Calculated properties

formula; theory; calculated lowest direct band-gap energy E_dir [eV]
calcite-type GaBO3; HSE06@PBE; 6.041